Calculated properties

| crystal | case | method | remark | Δ(2γ_int) per solute atom in the Rice-Wang model, solute in the as-cleaved position (negative = embrittling) [eV] |
|---|---|---|---|---|
| Ga atom at the [1-210]-axis symmetric tilt grain boundary on the (10-12) plane of hcp Ru | solute coverage of one atom per 0.69 nm² | GGA-PBEsol | only its sign in r2SCAN was checked against measurements | -0.59 |